We ran PBEsol ΔSCF on r²SCAN geometries on the Mg-Mg pair (Mg_B–Mg_B) in hexagonal BN (at the measured lattice, charge -2, atom: N with 2 B at 1.41 to 1.54 Å and 2 Mg at 1.95 to 2.00 Å, part of the defect) (remark: such values missed their lab check) and found that its N 1s core-level binding energy shift from the defect-free crystal is -3.71 eV.
When an N atom (bonded to 4 Ga at 1.91 to 1.97 Å; 2.6 Å from the defect's centre; 1.6 Å into the GaN from the interface at the Ga face (0001) of GaN) at an N vacancy with added F (charge 0; 2.2 Å into the GaN from the interface at the Ga face (0001) of GaN) in a stack of pseudomorphic Al0.25Ga0.75N layer on a GaN(0001) substrate is calculated with HSE06 ΔSCF (remark: atoms' shifts narrowly missed their lab check; one small model of the interface; the alloy is an ordered stand-in), the N 1s XPS chemical shift relative to the average binding energy inside defect-free GaN is 0.06 eV.